{"formula": "(100)-oriented ordered Zr0.5Ti0.5O2 surface", "sg": "I-4m2", "case": "9.7 Å film", "xc": "PW91", "electron affinity [eV]": 4.02}
{"formula": "BaSeS", "sg": "Cc", "case": "(010) surface, 9.8 Å film", "xc": "PBEsol+D3(BJ)", "electron affinity [eV]": 3.16}
{"formula": "BiSbSeTe2", "case": "neutral Te-on-Se antisite in a sheet, 35-atom cell", "xc": "SCAN", "electron affinity [eV]": 4.52}
{"formula": "CdZnTe2", "sg": "P3m1", "case": "(11-20) surface, 11.0 Å film", "xc": "PBE0@PBE", "electron affinity [eV]": 3.13}